According to r2SCAN meta-GGA, the Zn_{Cd} defect in Sr2PbO4-type dicadmium stannate (1 in 8) has a computed maximum bandgap in the neighbourhood of the Fermi energy of 1.101 eV and a computed occupied-unoccupied gap of 1.101 eV.